Computed values

Calculations on monoclinic Cs3LiU2Se6 (C2/m) with r²SCAN+rVV10 yield a volume of 32.2 Å³/atom.

Calculations on CrFeRu2 (P4/mmm) with r2SCAN yield a field gradient Vzz (Cr) of -0.43 ×10²¹ V/m², a field gradient's asymmetry (Cr) of 0.00, a quadrupole coupling size (Cr) of 1.56 MHz, a highest NQR line (Cr) of 0.778 MHz, a field gradient Vzz (Fe) of -1.61 ×10²¹ V/m² and a field gradient's asymmetry (Fe) of 0.00.

With r2SCAN, we obtain for monoclinic BaPdF5 (C2/c) (remark: elastically unstable) an elastic constant (C44) of 23.4 GPa, an elastic constant (C55) of 32.7 GPa, an elastic constant (C66) of -19.7 GPa, an elastic constant (C15) of -1.0 GPa, an elastic constant (C25) of -14.5 GPa and an elastic constant (C35) of -28.5 GPa.

Calculations on tetragonal Ca2CuO2F2 (I4/mmm) with r2SCAN yield a bulk over shear modulus of 1.96, a longitudinal sound speed of 6.91 km/s, a transverse sound speed of 3.81 km/s, a mean sound speed of 4.24 km/s, a Debye temperature of 546 K and a minimum lattice thermal conductivity of 1.5 W/(m K).

With r2SCAN, we obtain for tetragonal ThAl4C4 (I4/m) a field gradient Vzz (Th) of 8.05 ×10²¹ V/m², a field gradient's asymmetry (Th) of 0.00, a quadrupole coupling size (Th) of 605 MHz, a highest NQR line (Th) of 182 MHz, a field gradient Vzz (Al) of 3.09 ×10²¹ V/m² and a field gradient's asymmetry (Al) of 0.51.

Calculations on Ca3Pd4Al4 (Immm) with r2SCAN yield a mean Bader basin volume (Ca) of 13.5 Å³, a mean Bader basin volume (Pd) of 31.6 Å³ and a mean Bader basin volume (Al) of 11.6 Å³.

With r²SCAN with spin–orbit coupling, we obtain for GaNbF6 (P312) a valence spin splitting of 0.00 meV, a conduction spin splitting of 18 meV and a conduction spin splitting coefficient α of 0.11 eV Å.

Calculations on LuPt2Si (Pnma) with r2SCAN yield a mean interband ε2 from 800 to 2500 nm of 23.

Calculations on monoclinic TlSrO2Cl (P2_1/m) with r2SCAN yield a mean Bader charge (Tl) of 1.48 e, a mean Bader charge (Sr) of 1.65 e, a mean Bader charge (Cl) of -0.78 e and a mean Bader charge (O) of -1.17 e.

Calculations on monoclinic Ba6SeS3Br2 (C2/m) with r²SCAN+rVV10 yield a resistivity times mean free path along worst axis of 33.4 ×10⁻¹⁶ Ω m².

Calculations on Zn2SeS (P3m1) with r2SCAN yield a mean electron effective mass of 0.18 m_e.

With r2SCAN, we obtain for orthorhombic VMoB3 (Cmcm) an interband ε2 (3 eV) of 13 and an interband ε2 (5 eV) of 9.9.

Calculations on tetragonal YSc2AuO (P4/mmm) with r2SCAN yield an interband ε2 (3 eV) of 6.9 and an interband ε2 (5 eV) of 8.1.

Calculations on tetragonal Sc4Ir3Zn (I4/mmm) with r2SCAN yield an interband ε2 (0.5 eV) of 75, an interband ε2 (0.75 eV) of 54, an interband ε2 (1 eV) of 50, an interband ε2 (1.25 eV) of 42, an interband ε2 (1.5 eV) of 22 and an interband ε2 (2 eV) of 10.

Calculations on cubic Ba2YRhO6 (Fm-3m) with r2SCAN yield a bulk modulus of 147 GPa.

With r2SCAN, we obtain for Ti2GaSi (Amm2) a permittivity at 633 nm (ε1) of 2.8 and a permittivity at 633 nm (ε2) of 21.

Calculations on ScTiN2 (P4/mmm) with r2SCAN (remark: metallic, and in good metals electrons carry most of the heat) yield a bulk over shear modulus of 1.30, a longitudinal sound speed of 10.2 km/s, a transverse sound speed of 6.30 km/s, a mean sound speed of 6.96 km/s, a Debye temperature of 951 K and a minimum lattice thermal conductivity of 2.7 W/(m K).

With r2SCAN, we obtain for Zr2WB6 (P6/mmm) a width of hyperbolic range of 0.00 eV and a mean interband ε2 from 800 to 2500 nm of 31.

With r2SCAN, we obtain for cubic Sr6In2O (Fm-3m) a mean Bader charge (Sr) of 1.19 e, a mean Bader charge (In) of -2.53 e and a mean Bader charge (O) of -1.56 e.

Calculations on LiTlNiF6 (P42nm) with r²SCAN+U yield a mean Bader charge (Li) of 0.93 e, a mean Bader charge (Tl) of 1.95 e, a mean Bader charge (Ni) of 1.51 e and a mean Bader charge (F) of -0.73 e.

Calculations on tetragonal tin(IV) selenide (I-42d) with r²SCAN+rVV10 yield a field gradient Vzz (Sn) of 1.40 ×10²¹ V/m², a field gradient's asymmetry (Sn) of 0.00, a field gradient Vzz (Se) of -39.8 ×10²¹ V/m² and a field gradient's asymmetry (Se) of 0.35.

With r²SCAN+rVV10, we obtain for Rb3Ce3MgSe8 (R-3m) a states at the Fermi level of 0.94 per eV per atom.

Calculations on tetragonal Mg2CuGa8 (P4/mmm) with r2SCAN yield a states at the Fermi level of 0.35 per eV per atom.

Calculations on Sc2CoSi2 (Pbam) with r2SCAN yield a computed band gap of 0.00 eV.